DFT results

## Mo15Ta in Pm-3m, cubic, neutral Mo vacancy defect (site 3 of 4), calculated in a cell of 32 atoms
HSE06 results
density of states within about 0.4 eV of the Fermi level: 0.469 states/eV per atom

## SnHfMg2O6 in R3, rhombohedral, neutral Hf-on-Sn antisite, 40-atom host supercell, chemical potentials taken from the elemental phases
HSE06 results
defect formation energy: -5.73 eV

## Al5Cr4 in I4/mmm, tetragonal
PBEsol+DMFT results
largest lasting moment of a d shell in the paramagnet: 1.042 μB
largest instantaneous moment of a d shell: 2.270 μB
mass enhancement of the quasiparticles: 2.038

## Mn4CaGe6(001) surface in I-42m, tetragonal, 13.1 Å thick
HSE06 results
calculated band gap: 0.00 eV

## Ti2SrO5 in C2, monoclinic, neutral O vacancy defect (site 5 of 8), calculated in a cell of 48 atoms
HSE06 results
calculated widest gap near the Fermi level: 2.168 eV
calculated gap between filled and empty levels: 1.518 eV
net spin moment of the cell: 2 μB
largest spin moment on one atom: 0.743 μB

## Y2NiN2 in I4/mmm, (110) surface, 9.7 Å film
PBEsol results
density of states within about 0.2 eV of the Fermi level: 0.201 states/eV per atom

## WTa2ZrC4(100) surface in I-4m2, tetragonal, 11.2 Å thick
BEEF-vdW results
work function: 3.68 eV

## RuMnLaC2 in I-4m2, tetragonal
PBEsol results
density of states within about 0.4 eV of the Fermi level: 0.684 states/eV per atom
spin polarisation near the Fermi level: -24.76 %
largest spin moment on one atom: 1.145 μB